First-principles data

Task: estimate the DFT-PBEsol result for Li2 Mn1 Sc1 Se4 in #10.
Answer: density of states within about 0.4 eV of the Fermi level 0.236 states/eV per atom, spin polarisation near the Fermi level 75.96 % and largest spin moment on one atom 3.751 μB

Task: estimate the DFT (r2SCAN) result for a lithium substitutional on niobium in Nb1 O1 in #221 (dopant: Li, 16.7%).
Answer: density of states within about 0.4 eV of the Fermi level 0.379 states/eV per atom

Task: estimate the DFT (r2SCAN) result for Al2 Mo1 W5 in #115.
Answer: density of states within about 0.4 eV of the Fermi level 0.382 states/eV per atom

Q: What does DFT-PBEsol give for a silicon substitutional on arsenic in As1 C2 Sb1 Ta4 in #187 (substituted fraction x = 1/4)?
A: The density of states within about 0.4 eV of the Fermi level is 0.374 states/eV per atom.